Within HSE06, BaAg3In4 in P4/mmm is found to have a density of states within about 0.4 eV of the Fermi level of 0.394 states/eV per atom.